First-principles data

Task: estimate the DFT-r2SCAN result for La2Ir3AuSn4 [#115].
Answer: nearest neighbours (Ir–Sn) 2.57 Å, nearest neighbours (Au–Sn) 2.70 Å and nearest neighbours (La–Ir) 3.48 Å

Task: estimate the DFT-r2SCAN result for Y3Ni7Rh2 [#166].
Answer: plasma frequency 2.74 eV, rms Fermi velocity 2.06 ×10⁵ m/s, resistivity times mean free path 16.2 ×10⁻¹⁶ Ω m², lowest plasma frequency 2.62 eV, highest plasma frequency 2.80 eV and resistivity times mean free path along best axis 15.8 ×10⁻¹⁶ Ω m²

Task: estimate the DFT-r2SCAN result for CaPtGa3 [#63].
Answer: volume 19 Å³/atom

Q: What does r2SCAN+rVV10 give for Ca3Sb2 [#62]?
A: The shear modulus is 24.9 GPa, the Young's modulus is 61.7 GPa, the Poisson ratio is 0.24, the density is 3.80 g/cm³, the hydrostatic bulk modulus is 38.9 GPa and the universal anisotropy index is 0.13.

Q: What does DFT-r2SCAN give for Tl5Cu14Se10 [#12]?
A: The formation energy is -0.3 eV/atom.

Q: What does DFT-r2SCAN give for Pd2CuAl3 [#164]?
A: The colour CIELAB (L*) is 73, the colour CIELAB (a*) is -1, the colour CIELAB (b*) is -1 and the colour CIELAB (C*) is 1.

Task: estimate the DFT-r2SCAN result for Pd2Ag2Bi [#12].
Answer: colour CIELAB (L*) 80, colour CIELAB (a*) -1, colour CIELAB (b*) 6 and colour CIELAB (C*) 6

Q: What does r2SCAN+U give for Rb4BaPu3O12 [#148]?
A: The electrons per atom (filled shells, Rb 4p) is 5.9, the band centre from the valence band top (filled shells, Rb 4p) is -9.81 eV, the electrons per atom (filled shells, Ba 5p) is 5.8, the band centre from the valence band top (filled shells, Ba 5p) is -11.23 eV, the electrons per atom (filled shells, Pu 6d) is 1.7 and the band centre from the valence band top (filled shells, Pu 6d) is -3.56 eV.

Task: estimate the DFT-r2SCAN result for Zr4CN3 [R-3m].
Answer: absorption of a small sphere in water (400 to 700 nm) 46 μm²/μm³ and absorption of a small sphere in water (700 to 1350 nm) 1.5 μm²/μm³

Task: estimate the r2SCAN shifted to the HSE06 gap result for Hf2TiPd4Sb4 [#121].
Answer: refractive index at long wavelengths 4.15, electronic permittivity 17.2, refractive index at 589 nm 5.22, birefringence at long wavelengths 0.089, birefringence at 589 nm 0.857 and onset of direct absorption at 1 per μm 1.35 eV

Task: estimate the DFT-r2SCAN result for Ta4IrC2 [#63].
Answer: states at the Fermi level per eV per atom of its element (Ta 5d) 0.53, states at the Fermi level per eV per atom of its element (Ir 5d) 0.85 and states at the Fermi level per eV per atom of its element (C 2p) 0.11

Task: estimate the DFT-r2SCAN result for La2Ni3IrSn4 [#115].
Answer: calculated band gap with spin-orbit coupling 0.00 eV

Task: estimate the r2SCAN+rVV10 result for Na2Sn2S3 [#8].
Answer: electron mass within layers 0.87 m_e, electron density of states mass 1.9 m_e, effective density of conduction states at 300 K 6.5e+19 per cm³, distance to the next conduction band 0.41 eV, hole mass 0.93 m_e and hole mass within layers 0.68 m_e

Q: What does r2SCAN+U give for TlCeNiF6 [P-31c]?
A: The net magnetic moment is 0.3 μB/atom.

Q: What does DFT-r2SCAN give for Sc4PS3 [#65]?
A: The interband ε2 (3 eV) is 3.5 and the interband ε2 (5 eV) is 6.5.

Q: What does DFT-r2SCAN give for LaPd2Al8 [#12]?
A: The colour CIELAB (L*) is 81, the colour CIELAB (a*) is 2, the colour CIELAB (b*) is 0.00 and the colour CIELAB (C*) is 2.

Q: What does DFT-r2SCAN give for Mg2RhAu [#123]?
A: The resistivity times mean free path along worst axis is 16.7 ×10⁻¹⁶ Ω m².

Task: estimate the DFT-r2SCAN result for Rh4PdPt3 [#12].
Answer: bulk modulus 253 GPa

Task: estimate the DFT-r2SCAN result for Sc3GeN [#221].
Answer: mean Bader basin volume (Sc) 11.5 Å³, mean Bader basin volume (Ge) 33.9 Å³ and mean Bader basin volume (N) 13.9 Å³

Q: What does DFT-HSE06 give for LiCeHf2N4 [#63]?
A: The sizes of the largest moments within atomic spheres (Ce) is 0.91 μB.

Q: What does DFT-r2SCAN give for Ti2Ta2In [#139]?
A: The absorption of a small sphere in water (400 to 700 nm) is 16 μm²/μm³ and the absorption of a small sphere in water (700 to 1350 nm) is 4.1 μm²/μm³.

Q: What does DFT-r2SCAN give for Zr3Mn2Ga6 [#59]?
A: The electrons per atom (filled shells, Zr 4d) is 3.2, the band centre from the Fermi level (filled shells, Zr 4d) is -2.10 eV, the electrons per atom (filled shells, Mn 3d) is 5.6, the band centre from the Fermi level (filled shells, Mn 3d) is -2.84 eV, the electrons per atom (filled shells, Ga 4s) is 1.1 and the band centre from the Fermi level (filled shells, Ga 4s) is -6.72 eV.

Q: What does DFT-r2SCAN give for CaAgIn6 [#123]?
A: The nearest neighbours (In–In) is 2.74 Å, the nearest neighbours (Ag–In) is 2.87 Å and the nearest neighbours (Ca–In) is 3.65 Å.

Q: What does DFT-r2SCAN give for InAsO3 [#62]?
A: The nearest neighbours (As–O) is 1.80 Å and the nearest neighbours (In–O) is 2.16 Å.